a Ge dangling bond (backed by three Ge) near the interface of SiO2 on Ge(001), 1.0 Å into the Ge from interface 2
functional: HISS
remark: one site in one model; shallow levels aren't counted
equilibrium charge state at EF = E_VBM of Ge: 0.00 e
stable charge q with the Fermi energy at the bottom of the Ge conduction band: -1 e

interstitial H near the interface of Al2O3 on Ge(001), 0.3 Å into the Ge from interface 2, the lower (001) face of Ge against Al2O3, bonded to 1 O at charge +1, bonded to 1 O at charge -1
functional: TASK
remark: one site in one model; shallow levels aren't counted; the H stays a proton, with its electrons on the stack's own atoms; its depth differs with its charge
equilibrium charge state at EF = E_VBM of Ge: 1 e
stable charge q with the Fermi energy at the bottom of the Ge conduction band: -1 e